Simulation summary

SnSSe [P3m1], +1.2% uniaxial strain along [1-100] by PBE+D3(BJ) → average transverse strain -0.372 %
trigonal zinc germanium nitride [P3m1, No. 156] by LDA (remark: doubtful: it includes the strain energy of another functional's geometry) → energy difference ΔE with respect to the Pna21 phase 197.5 meV atom⁻¹
hexagonal Na$_{3}$Cl$_{2}$I [P$\bar{6}$m2, No. 187] by optB88-vdW → atomic volume 26.5 Å^3/atom
alpha-titanium nitride bromide, uniaxially strained by -4.5% along [001] by vdW-DF-C09 → calculated lowest direct band-gap energy E$_{dir}$ 0.489 eV
Ca2FeSbO6 [P4/mmm] by PBE → atomic volume 12.3 Å^3/atom
monoclinic Mn$_{3}$Li$_{3}$SbO$_{8}$ [C2/m, No. 12] by MACE-MPA-0 (machine-learned potential) → shear modulus (VRH average) 41.62 GPa, VRH-averaged elastic modulus E 107.7 GPa, Poisson's ratio (Voigt–Reuss–Hill average) 0.294, polycrystalline longitudinal elastic wave velocity v$_{l}$ 5.755 km s⁻¹, isotropic aggregate V$_{S}$ 3.108 km s⁻¹, Debye temperature from elastic constants 461.8 K
trigonal HfLi$_{2}$N$_{2}$ [P$\bar{3}$m1, No. 164] by HSE06 → calculated E$_{gap}$ 2.95 eV
WReTe4 [P-6m2], at 1 GPa by LDA (remark: doubtful) → atomic volume 23.7 Å^3/atom
YScPb [I4/mmm] by PET-OMat-S (machine-learned potential) → shear modulus (VRH average) 33.10 GPa, VRH-averaged elastic modulus E 83.30 GPa, single-crystal elastic constant C11 83.38 GPa, single-crystal elastic constant C12 43.10 GPa, single-crystal elastic constant C13 36.66 GPa, single-crystal elastic constant C33 122.3 GPa
rhombohedral Ta$_{2}$LiNaO$_{6}$ [R3, No. 146], uniaxially strained by +1.5% along [1$\bar{1}$00] by PBE → calculated lowest direct band-gap energy E$_{dir}$ 3.271 eV
ZrSn3S8 [R-3m], +0.8% uniaxial strain along [0001] by HSE03 → calculated E$_{gap}$ 1.29 eV
monoclinic CrMo$_{5}$W$_{2}$N$_{8}$ [Pm, No. 6], uniaxially strained by -2% along [010] by PBEsol → D(E) averaged from about 0.4 eV below to about 0.4 eV above E$_{F}$ 0.430 states/eV per atom, elastic strain energy 7.091 meV atom⁻¹, longitudinal stress in uniaxial tension (+) or compression (−) -12.00 GPa
orthorhombic TeSiO$_{4}$ [Cmmm, No. 65] by SevenNet-l3i5 (machine-learned potential) → ΔH$_{f}$ -1.54 eV per atom
tetragonal Sn$_{2}$CaPbO$_{6}$ [P4/mmm, No. 123] by LDA → calculated E$_{gap}$ 1.89 eV
orthorhombic tantalum pentoxide [Cmmm, No. 65], uniaxially strained by -1% along [010] by CHGNet 0.3.0 (machine-learned potential) (remark: without LO-TO splitting) → ω$_{max}$(Γ) 801 cm⁻¹
monoclinic LiSbS$_{2}$ [C2/c, No. 15], +1% (100) biaxial strain by PBEsol → distance from lithium to the furthest atom in its first coordination sphere 2.754 Å, ε$_{zz}$ (z normal to the (100) plane) -0.557 %
Ga3PAs2 [Imm2] by r2SCAN → directionally averaged hole effective mass (harmonic mean) 0.138 m0
AlBN2 [P3m1] by MACE-MPA-0+D3(BJ) (machine-learned potential) → atomic volume 8.1 Å^3/atom
orthorhombic Nb$_{2}$HfO$_{6}$ [C222, No. 21] by r2SCAN → D(E) averaged from about 0.2 eV below to about 0.2 eV above E$_{F}$ 0.590 states/eV per atom
orthorhombic CuInO [Cmme, No. 67], at p = 15 GPa by PBEsol → D(E) averaged from about 0.2 eV below to about 0.2 eV above E$_{F}$ 0.200 states/eV per atom
MgAg4Cd2Sn [R-3m], -1.5% uniaxial strain along [0001] by MACE-MPA-0 (machine-learned potential) → elastic strain energy 0.949 meV atom⁻¹, longitudinal stress in uniaxial tension (+) or compression (−) -1.044 GPa
HfZr3Se8 [C2/m], +1.2% uniaxial strain along [100] by r2SCAN → atomic volume 26.3 Å^3/atom
orthorhombic TiGeO$_{4}$ [Cmmm, No. 65] by MACE-MPA-0 (machine-learned potential) → atomic volume 10.2 Å^3/atom
hexagonal gallium nitride [P6$_{3}$/mmc, No. 194] by HSE06 → calculated lowest direct band-gap energy E$_{dir}$ 2.870 eV; vs measured: GaN (2H, P63mc): band gap 3.4 eV
monoclinic Nb$_{2}$YLaO$_{8}$ [C2, No. 5], +1.5% (010) biaxial strain by PBEsol → distance from oxygen to the furthest atom in its first coordination sphere 1.934 Å, ε$_{zz}$ (z normal to the (010) plane) -1.183 %
orthorhombic ZnCdGe$_{4}$O$_{10}$ [Amm2, No. 38], -1.6% (001) biaxial strain by PBEsol → distance from zinc to the furthest atom in its first coordination sphere 2.283 Å, ε$_{zz}$ (z normal to the (001) plane) 2.026 %
gamma titanium aluminide, +2.4% equibiaxial strain in (100), other strain components zero by LDA → minimum optical phonon frequency ω$_{min}$ at the Γ point (imaginary modes negative) 248.6 cm⁻¹
Hf2CoNi2Si4 [Imm2] by PET-OMat-S (machine-learned potential) → minimum optical phonon frequency ω$_{min}$ at the Γ point (imaginary modes negative) 40.17 cm⁻¹
LuCuNI [P3m1] by PBEsol (remark: doubtful) → ΔH$_{f}$ -0.92 eV per atom
rhombohedral Cs$_{2}$SiCl$_{3}$I$_{3}$ [R3m, No. 160] by PBEsol → ΔH$_{f}$ -1.34 eV per atom
rhombohedral PdCo$_{3}$Si$_{4}$ [R3, No. 146], -2% (10$\bar{1}$0) biaxial strain by PET-OMat-S (machine-learned potential) → elastic strain energy 10.35 meV atom⁻¹, average in-plane stress (tensile positive) -7.178 GPa
orthorhombic NiFe$_{2}$Pt$_{3}$ [Pmm2, No. 25] by MACE-MPA-0 (machine-learned potential) → ΔH$_{f}$ -0.18 eV per atom